Computed values

According to MACE-MPA-0 (machine-learned potential), Ga2AuPd5Sr2 (P4mm) (remark: doubtful: the cell and its end members may not have kept one structure) has a mixing enthalpy with respect to P4/nmm SrAu3Ga and P4/nmm SrPd3Ga of -9.323 meV/atom.